DFT results

With DFT (LDA), we obtain for a Ni<sub>2</sub>As(111) slab [Fm-3m] (thickness t = 6.2 Å) a mean density of states in a window of roughly ±0.2 eV centred on E<sub>F</sub> of 0.697 states/eV per atom. With r2SCAN+SOC, we obtain for W<sub>3</sub>GeSi<sub>5</sub> [I4mm] a mean density of states in a window of roughly ±0.2 eV centred on E<sub>F</sub> of 0.080 states/eV per atom. With DFT (r2SCAN), we obtain for the (010) surface of PdAgS4 [P2/c] (3.9 Å film) a mean density of states in a window of roughly ±0.2 eV centred on E<sub>F</sub> of 0.387 states/eV per atom. With HSE12, we obtain for a (010) surface slab of Al<sub>2</sub>GaNiPd<sub>2</sub>Hf<sub>3</sub> (film thickness ca. 12 Å, Miller–Bravais indices {10-10} in the hexagonal parent, Cu substitution at the outermost Pd positions) a mean density of states in a window of roughly ±0.2 eV centred on E<sub>F</sub> of 0.342 states/eV per atom. Calculations on a ZnHf<sub>2</sub>C(11-20) slab [R-3m] (thickness t = 9.7 Å) with MS-B86bl yield a mean density of states in a window of roughly ±0.2 eV centred on E<sub>F</sub> of 0.632 states/eV per atom. With DFT-PBEsol, we obtain for a SnPt<sub>2</sub>SrAs(010) slab [P2<sub>1</sub>/m] (thickness t = 6.7 Å) a mean density of states in a window of roughly ±0.2 eV centred on E<sub>F</sub> of 0.606 states/eV per atom. Calculations on an AgPt<sub>4</sub>(10-11) slab [R-3m] (thickness t = 4.8 Å) with DFT (r2SCAN) yield a mean density of states in a window of roughly ±0.2 eV centred on E<sub>F</sub> of 1.262 states/eV per atom. Calculations on a Sc<sub>2</sub>Ge(001) slab [P4/nmm] (thickness t = 14.8 Å) with vdW-DF3-opt2 yield a mean density of states in a window of roughly ±0.2 eV centred on E<sub>F</sub> of 0.698 states/eV per atom.